DFT results

Within ωB97M-V/C-PCM//B3LYP-D4, H3O⁺-assisted cleavage of the Y–O bond by HF in water for the Y(OH)F(H2O)-OY(OH)2(H2O) cluster model of Y2O3 (3 further explicit waters, etchant at 1 mol/L, its parts already together, a path on which the metal first binds the new group) (remark: this method missed its lab check; the change with temperature is unreliable; rough, as its top isn't a saddle; the metal has fewer neighbors than in many solids, so may react far more easily than its film; the metal may hold too few waters; ωB97M-V's barriers on metals are below measured ones; forms with a further bridge, which can be much lower, were left out) is found to have a log10 of the per-bond transition state theory rate in s⁻¹ at 80 °C with 1 M preformed etchant complex of 2.1.

Ga–As bond scission in Ga(OH)2(H2O)-AsH2, a molecular model of GaAs, via acidic hydrolysis with H3O⁺ in water (6 further explicit waters, etchant at 1 mol/L, hydrolysis) was studied in LC-ωPBE-D3(BJ)/SMD//B3LYP-D4 (remark: this method missed its lab check; the change with temperature is unreliable; the metal has fewer neighbors than in many solids, so may react far more easily than its film; the metal may hold too few waters; ωB97M-V's barriers on metals are below measured ones), where its log10 of the per-bond transition state theory rate in s⁻¹ at 80 °C in 1 M etchant equals 2.7 and its log10 of the per-bond transition state theory rate in s⁻¹ at 160 °C in 1 M etchant equals 4.1.

Within LC-ωPBE-D3(BJ)/SMD//B3LYP-D4, the reaction of HF with Sn(OH)3–OSn(OH)3 (model compound for SnO2) that cleaves the Sn–O linkage in aqueous solution (no further explicit waters, etchant at 1 mol/L, a path on which the metal first binds the new group) (remark: this method missed its lab check; the change with temperature is unreliable; the metal has fewer neighbors than in many solids, so may react far more easily than its film; the metal may hold too few waters; ωB97M-V's barriers on metals are below measured ones; forms with a further bridge, which can be much lower, were left out) is found to have a log10 of the per-bond transition state theory rate in s⁻¹ at 80 °C in 1 M etchant of 3.3.

HF2⁻ attack on a SiH2(OH)-Ge(GeH3)3 cluster representing SiGe with Si–Ge bond rupture in aqueous medium (3 further explicit waters, etchant at 1 mol/L, associative path) was studied in PBE0-D3(BJ)/SMD//B3LYP-D4 (remark: this method missed its lab check; the change with temperature is unreliable; ωB97M-V's barriers for Ge and SiGe are far above those from measured etch rates), where its log10 of the per-bond transition state theory rate in s⁻¹ at 80 °C in 1 M etchant equals 3.2.

Within LC-ωPBE-D3(BJ)/SMD//B3LYP-D4, the aqueous cleavage of the Al-O bond of [Al(OH)3-OSi(OH)3]⁻ (a cluster model of a silicate of Al) by H2O2 (keeping its O-O bond) (3 further explicit waters, etchant at 1 mol/L, a path on which the metal first binds the new group) (remark: this method missed its lab check; the change with temperature is unreliable; the metal has fewer neighbors than in many solids, so may react far more easily than its film; the metal may hold too few waters; ωB97M-V's barriers on metals are below measured ones; forms with a further bridge, which can be much lower, were left out) is found to have a log10 of the per-bond transition state theory rate in s⁻¹ at 80 °C in 1 M etchant of 0.1.

the aqueous reaction Si(NHSiH3)2(NH2)-NH2 + HF2⁻ (Si–N scission, SiN_x cluster model) (3 further explicit waters, etchant at 1 mol/L, associative path) was studied in LC-ωPBE-D3(BJ)/SMD//B3LYP-D4 (remark: this method missed its lab check; the change with temperature is unreliable; ωB97M-V's Si-N barriers are far below those from measured etch rates), where its log10 of the per-bond transition state theory rate in s⁻¹ at 80 °C in 1 M etchant equals 6.0.

the cleavage of the Si–Si bond in the Si cluster model Si(OH)3-SiH2OH by aqueous HF2⁻ (3 further explicit waters, etchant at 1 mol/L, associative path) was studied in DLPNO-CCSD(T)/CBS//B3LYP-D4 plus ωB97M-V/SMD solvation (remark: this method missed its lab check; the change with temperature is unreliable), where its log10 of the per-bond transition state theory rate in s⁻¹ at 80 °C in 1 M etchant equals 0.7.

Within PBE0-D3(BJ)/SMD//B3LYP-D4, Si–Br bond cleavage by F⁻ in SiH2(SiH3)–Br (a cluster model of halogen-etched silicon) in aqueous solution (3 further explicit waters, etchant at 1 mol/L, associative path) (remark: this method missed its lab check; the change with temperature is unreliable; rough, as its top isn't a saddle) is found to have a log10 of the per-bond transition state theory rate in s⁻¹ at 80 °C in 1 M etchant of 6.4.

Within PBE0-D3(BJ)/SMD//B3LYP-D4, the aqueous cleavage of the Si-O bond of SiF-O at a corner of the cube Si8O12, whose other corners bear H (a cluster model of SiO2) by H3PO4 (3 further explicit waters, etchant at 1 mol/L, associative path) (remark: this method missed its lab check; the change with temperature is unreliable) is found to have a log10 of the per-bond transition state theory rate in s⁻¹ at 80 °C in 1 M etchant of 0.5 and a log10 of the per-bond transition state theory rate in s⁻¹ at 160 °C in 1 M etchant of 0.7.

the aqueous cleavage of the Si-N bond of SiF3-NHSiH3 (a cluster model of silicon nitride) by water (helped by F⁻) (3 further explicit waters, etchant at 1 mol/L, associative path) was studied in r2SCAN-D4/SMD//B3LYP-D4 (remark: this method missed its lab check; the change with temperature is unreliable; another path, with a much lower barrier, may be taken instead; ωB97M-V's Si-N barriers are far below those from measured etch rates), where its log10 of the per-bond transition state theory rate in s⁻¹ at 80 °C in 1 M etchant equals 3.1.

F⁻-induced Si–H bond scission in the SiGe model cluster SiH2(GeH3)–H in water (3 further explicit waters, etchant at 1 mol/L, associative path) was studied in PBE0-D3(BJ)/SMD//B3LYP-D4 (remark: this method missed its lab check; the change with temperature is unreliable), where its log10 of the per-bond transition state theory rate in s⁻¹ at 80 °C in 1 M etchant equals -4.7.

Within PBE0-D3(BJ)/SMD//B3LYP-D4, Si-O bond breaking by the H3PO4/H3O⁺ pair in the water-solvated Si(CH3)3-OSiH3 cluster model of a low-dielectric-constant organosilicate (3 further explicit waters, etchant at 1 mol/L, its parts already together, direct path with no adduct) (remark: this method missed its lab check; the change with temperature is unreliable) is found to have a log10 of the per-bond transition state theory rate in s⁻¹ at 80 °C with 1 M preformed etchant complex of -1.8 and a log10 of the per-bond transition state theory rate in s⁻¹ at 160 °C with 1 M preformed etchant complex of -0.8.

Within r2SCAN-D4/SMD//B3LYP-D4, the reaction of HF with Al(OH)2(H2O)–NHAl(OH)2(H2O) (model compound for AlN) that cleaves the Al–N linkage in aqueous solution (3 further explicit waters, etchant at 1 mol/L, a path on which the metal first binds the new group) (remark: this method missed its lab check; the change with temperature is unreliable; the metal has fewer neighbors than in many solids, so may react far more easily than its film; the metal may hold too few waters; ωB97M-V's barriers on metals are below measured ones; forms with a further bridge, which can be much lower, were left out) is found to have a log10 of the per-bond transition state theory rate in s⁻¹ at 80 °C in 1 M etchant of 5.7.

Within LC-ωPBE-D3(BJ)/SMD//B3LYP-D4, aqueous-phase rupture of the Si–O linkage by H2O, facilitated by H3PO4, in aluminum silicate modeled as the cluster Si(OH)3-OAl(OH)2(H2O) (3 further explicit waters, etchant at 1 mol/L, associative path) (remark: this method missed its lab check; the change with temperature is unreliable; the metal has fewer neighbors than in many solids, so may react far more easily than its film; the metal may hold too few waters; forms with a further bridge, which can be much lower, were left out) is found to have a log10 of the per-bond transition state theory rate in s⁻¹ at 80 °C in 1 M etchant of 1.4 and a log10 of the per-bond transition state theory rate in s⁻¹ at 160 °C in 1 M etchant of 2.1.

the reaction of HCl with Zr(OH)3–OZr(OH)3 (model compound for ZrO2) that cleaves the Zr–O linkage in aqueous solution (3 further explicit waters, etchant at 1 mol/L, its parts already together, a path on which the metal first binds the new group) was studied in LC-ωPBE-D3(BJ)/SMD//B3LYP-D4 (remark: this method missed its lab check; the change with temperature is unreliable; the metal has fewer neighbors than in many solids, so may react far more easily than its film; the metal may hold too few waters; ωB97M-V's barriers on metals are below measured ones; forms with a further bridge, which can be much lower, were left out), where its log10 of the per-bond transition state theory rate in s⁻¹ at 80 °C with 1 M preformed etchant complex equals 5.6.

Si–H bond cleavage by aqueous HF in Si(OSiH3)2(SiH3)-H (a cluster model of the native oxide on Si) (3 further explicit waters, etchant at 1 mol/L, associative path) was studied in PBE0-D3(BJ)/SMD//B3LYP-D4 (remark: this method missed its lab check; the change with temperature is unreliable), where its log10 of the per-bond transition state theory rate in s⁻¹ at 80 °C in 1 M etchant equals 0.5.

Within LC-ωPBE-D3(BJ)/SMD//B3LYP-D4, HF-promoted Si–N hydrolysis of the silicon nitride model cluster SiF3-NHSiH3 in water (3 further explicit waters, etchant at 1 mol/L, associative path) (remark: this method missed its lab check; the change with temperature is unreliable; another path, with a much lower barrier, may be taken instead; rough, as its top isn't a saddle; ωB97M-V's Si-N barriers are far below those from measured etch rates) is found to have a log10 of the per-bond transition state theory rate in s⁻¹ at 80 °C in 1 M etchant of 6.9.

Within ωB97M-V/C-PCM//B3LYP-D4, HF2⁻ attack on a Si(OH)3-NHCH3 cluster representing SiCN with Si–N bond rupture in aqueous medium (3 further explicit waters, etchant at 1 mol/L, associative path) (remark: this method missed its lab check; the change with temperature is unreliable; ωB97M-V's Si-N barriers are far below those from measured etch rates) is found to have a log10 of the per-bond transition state theory rate in s⁻¹ at 80 °C in 1 M etchant of 6.9.

Si–O bond cleavage in Si(CH3)3-OSi(OH)3 (silylated oxide or low-k film cluster model) by H2PO4⁻ in aqueous solution (3 further explicit waters, etchant at 1 mol/L, direct path with no adduct) was studied in r2SCAN-D4/SMD//B3LYP-D4 (remark: this method missed its lab check; the change with temperature is unreliable), where its log10 of the per-bond transition state theory rate in s⁻¹ at 80 °C in 1 M etchant equals -5.8 and its log10 of the per-bond transition state theory rate in s⁻¹ at 160 °C in 1 M etchant equals -4.2.

Within r2SCAN-D4/SMD//B3LYP-D4, Si(OH)3–NHBH2 + H2O (aqueous Si–N cleavage, SiBN cluster model) (3 further explicit waters, in pure water, associative path) (remark: this method missed its lab check; the change with temperature is unreliable; ωB97M-V's Si-N barriers are far below those from measured etch rates) is found to have a log10 of the Eyring rate constant per bond (s⁻¹) in pure water at 80 °C of -2.7 and a log10 of the Eyring rate constant per bond (s⁻¹) in pure water at 160 °C of -1.5.

the aqueous cleavage of the Si-N bond of Si(NH2)3-NHSi(NH2)3 (a cluster model of silicon nitride) by water (helped by H3PO4) (3 further explicit waters, etchant at 1 mol/L, associative path) was studied in PBE0-D3(BJ)/SMD//B3LYP-D4 (remark: this method missed its lab check; the change with temperature is unreliable; probably overstates the barrier, as another protonated group would leave first; ωB97M-V's Si-N barriers are far below those from measured etch rates), where its log10 of the per-bond transition state theory rate in s⁻¹ at 80 °C in 1 M etchant equals 6.3 and its log10 of the per-bond transition state theory rate in s⁻¹ at 160 °C in 1 M etchant equals 7.7.

OH⁻ attack on an Al(OH)2(H2O)-NHAl(OH)2(H2O) cluster representing AlN with Al–N bond rupture in aqueous medium (3 further explicit waters, etchant at 1 mol/L, hydrolysis) was studied in r2SCAN-D4/SMD//B3LYP-D4 (remark: this method missed its lab check; the change with temperature is unreliable; the metal has fewer neighbors than in many solids, so may react far more easily than its film; the metal may hold too few waters; ωB97M-V's barriers on metals are below measured ones; forms with a further bridge, which can be much lower, were left out), where its log10 of the per-bond transition state theory rate in s⁻¹ at 80 °C in 1 M etchant equals 6.0.

Within PBE0-D3(BJ)/SMD//B3LYP-D4, Si(OH)3–OSi(OH)3 + H2O (aqueous Si–O cleavage, SiO2 cluster model) (3 further explicit waters, in pure water, associative path) (remark: this method missed its lab check; the change with temperature is unreliable) is found to have a log10 of the Eyring rate constant per bond (s⁻¹) in pure water at 80 °C of 0.5 and a log10 of the Eyring rate constant per bond (s⁻¹) in pure water at 160 °C of 0.8.

Within ωB97M-V/C-PCM//B3LYP-D4, aqueous-phase scission by H3PO4 of the Al–O linkage in the [Al(OH)3–OSi(OH)3]⁻ cluster representing a silicate of aluminum (3 further explicit waters, etchant at 1 mol/L, a path on which the metal first binds the new group) (remark: this method missed its lab check; the change with temperature is unreliable; the metal has fewer neighbors than in many solids, so may react far more easily than its film; the metal may hold too few waters; ωB97M-V's barriers on metals are below measured ones; forms with a further bridge, which can be much lower, were left out) is found to have a log10 of the per-bond transition state theory rate in s⁻¹ at 80 °C in 1 M etchant of 3.8 and a log10 of the per-bond transition state theory rate in s⁻¹ at 160 °C in 1 M etchant of 5.1.